Formula & Symmetry & Theory & Result \\
\hline
tetragonal AsFeZr & I4/mmm & r2SCAN & on-site magnetic moment m_Zr -0.10 μB; on-site magnetic moment m_Fe 2.69 μB \\
monoclinic Br$_6$CdCsRu & C2 & r2SCAN+rVV10 & on-site magnetic moment m_Ru 0.77 μB \\
Sc4FeBi & C2/c & r2SCAN & on-site magnetic moment m_Fe -1.93 μB \\
monoclinic Cl$_6$Na$_3$V & C2 & r2SCAN+U+rVV10 & on-site magnetic moment m_V 1.76 μB \\
monoclinic CrNa$_2$Rh$_2$Se$_6$ & C2/m & r2SCAN & on-site magnetic moment m_Cr 2.88 μB; on-site magnetic moment m_Rh -0.05 μB \\
monoclinic NiO$_4$P & C2 & r2SCAN+U & on-site magnetic moment m_Ni 1.17 μB \\
La11Zn4In9 & Cmmm & r2SCAN & on-site magnetic moment m_Zn 0.05 μB \\
rhombohedral CoF$_6$Sr & R$\bar{3}$ & r2SCAN+U & on-site magnetic moment m_Co 0.90 μB \\
tetragonal F$_8$Fr$_3$Mo & I$\bar{4}$2m & r2SCAN+U & on-site magnetic moment m_Mo 0.61 μB \\
monoclinic CaF$_6$Na$_2$Ni & P2$_1$/c & r2SCAN+U & on-site magnetic moment m_Ni 1.75 μB \\
Am3O3S & R-3 & r2SCAN & on-site magnetic moment m_Am 5.56 μB; on-site magnetic moment m_O -0.08 μB; on-site magnetic moment m_S -0.07 μB \\
CsMgTiI6 & C2 & r2SCAN+U+rVV10 & on-site magnetic moment m_Ti 0.96 μB \\
trigonal NpO$_8$P$_2$Rb & P$\bar{3}$ & r2SCAN & on-site magnetic moment m_Np 1.85 μB \\
cubic Fe$_5$Sc & F$\bar{4}$3m & r2SCAN & on-site magnetic moment m_Sc -0.55 μB \\
orthorhombic CoFe$_3$ & Imma & r2SCAN & on-site magnetic moment m_Co 1.98 μB \\
tetragonal CuMg$_{30}$O$_{32}$Zn & P4/mmm & r2SCAN & on-site magnetic moment m_Cu 0.68 μB \\